Compound, Symmetry, System, Theory, Remark, Result
Cd4SSeTe2, Pm, -, SevenNet-0 (machine-learned potential), -, lowest ω_opt(Γ) (< 0 if imaginary) 25.71 cm^-1
Bi₂FeAlO₆, "Pmm2, #25", -, vdW-DF-C09, not the ground state; doubtful: it includes the strain energy of another functional's geometry, formation energy -1.8 eV per atom
ordered ZnIn₀.₅Al₁.₅O₄, "Cm, #8", +2% uniaxial strain along [100], PW91, -, directionally averaged hole effective mass (harmonic mean) 2.029 m0
ScVC₂, "R-3m, #166", +1.2% biaxial strain in the (10-10) plane, PET-OMat-S (machine-learned potential), -, "energy relative to the unstrained structure 4.170 meV/atom; average in-plane normal stress (+ tensile, − compressive) 5.223 GPa"
TiVO₄, "P2₁/c, #14", -, DFT-PBEsol, -, net magnetic moment μ 0.2 μ_B/atom
RuNiAl₂, "P4mm, #99", +1% uniaxial strain along [001], TPSS, -, density of states within about 0.4 eV of the Fermi energy 0.457 states/eV per atom; energy relative to the unstrained structure 0.990 meV/atom; σ_uniaxial (tensile > 0) 2.554 GPa
HgBrI, P-4m2, -, PBE+D3(BJ), -, volume per atom 37 Å3/atom
Mo₆PtAl, "Pm-3, #200", "+2% uniaxial strain along [001], other dimensions held", DFT-PBEsol, -, mean nearest-neighbour distance 2.526 Å; minimum distance from Mo to its nearest neighbors 2.424 Å; longest center-to-vertex distance in the Mo coordination polyhedron 3.070 Å
SrFe₂P₄O₁₄, "P-1, #2", +1.5% biaxial strain in the (001) plane, DFT-PBEsol, not the ground state, "directionally averaged hole effective mass (harmonic mean) 1.595 m0; maximum local spin moment 4.072 μB; energy relative to the unstrained structure 2.160 meV/atom; average in-plane normal stress (+ tensile, − compressive) 2.174 GPa"
InAlS₃, "P6₃/mmc, #194", -, PBE+SOC, -, calculated smallest valence-to-conduction band gap at the same k-point 1.001 eV
RhPtO4, Cmmm, -, MACE-MPA-0 (machine-learned potential), -, lowest ω_opt(Γ) (< 0 if imaginary) 39.23 cm^-1
Hf₂NbTiO₈, "P-42m, #111", +1.6% uniaxial strain along [001], MACE-MPA-0 (machine-learned potential), -, energy relative to the unstrained structure 3.109 meV/atom; σ_uniaxial (tensile > 0) 5.697 GPa
NiAs₃, "Im-3, #204", on the lattice of NiP3, DFT-PBEsol, -, mean nearest-neighbour distance 2.203 Å; mean As-site bond distance (CN = 4) 2.290 Å
Ba2CoReO6, Fm-3m, -, SevenNet-0 (machine-learned potential), -, lowest ω_opt(Γ) (< 0 if imaginary) 98.42 cm^-1
HfSc₃N₄, "Pm-3m, #221", -, DFT-r2SCAN, -, formation energy -2.2 eV per atom
PbCl₂, -, "2D sheet, -0.5% uniaxial strain along a shortest lattice vector", DFT-PBE, -, energy relative to the unstrained structure 0.076 meV/atom; 2D uniaxial stress σ (positive in tension) -0.090 N/m
Ge₆SSe₃Te₂, "Cm, #8", -, DFT-PBE, -, directionally averaged hole effective mass (harmonic mean) 0.094 m0
SnCdO₂, "P4mm, #99", -, rVV10, -, ρ 6.079 g/cm3; mean nearest-neighbour distance 2.254 Å; unit-cell parameter a 4.041 Å; mean Cd-site bond distance (CN = 4) 2.255 Å
ordered Na₀.₅Li₀.₅TaSe₃, "R32, #155", -, SevenNet-l3i5+D3(BJ) (machine-learned potential), -, lowest ω_opt(Γ) (< 0 if imaginary) -100.0 cm^-1
RbC₈, "P6/mmm, #191", -, DFT-PBEsol, -, volume per atom 13 Å3/atom
CdMgTe2, P3m1, +1.6% biaxial strain in the (0001) plane, GLLB-SC, -, directionally averaged hole effective mass (harmonic mean) 0.335 m0
BNO4, I-4, -, SevenNet-l3i5+D3(BJ) (machine-learned potential), -, formation energy -0.8 eV per atom
SnGeBi4Te8, -, sheet, optB88-vdW, doubtful, E_vac − E_CBM 5.1 eV
TaNb2AsO10, Pm, -, DFT-r2SCAN, -, volume per atom 13 Å3/atom
β-Ge₃N₄, "P6₃/m, #176", "+2.4% biaxial strain in the (0001) plane, other dimensions held", WC, doubtful, directionally averaged hole effective mass (harmonic mean) 3.295 m0
LuScMn₂O₆, "P-3m1, #164", -, PET-OMat-S (machine-learned potential), -, volume per atom 12 Å3/atom
Zr₂Nb₄C₃N₃, "P3m1, #156", -, DFT-r2SCAN, -, density of states within about 0.4 eV of the Fermi energy 0.274 states/eV per atom
SrInGe, "Pnma, #62", -, PBE+D3(BJ), -, formation energy -0.5 eV per atom
RbSbF6, R-3, -, SevenNet-l3i5 (machine-learned potential), without LO-TO splitting, highest optical phonon frequency at Γ 611 cm^-1
ScBP₂, "Amm2, #38", -, SevenNet-0 (machine-learned potential), without LO-TO splitting, highest optical phonon frequency at Γ 832 cm^-1
ordered Ge₁.₅Si₁.₅N₄, "P-6, #174", -2% uniaxial strain along [11-20], PET-MAD-S 1.6+D3(BJ) (machine-learned potential), -, energy relative to the unstrained structure 3.892 meV/atom; σ_uniaxial (tensile > 0) -5.387 GPa
B₃P₂As, "I-4m2, #119", +1% uniaxial strain along [100], GFN1-xTB (tight binding), without LO-TO splitting, highest optical phonon frequency at Γ 759 cm^-1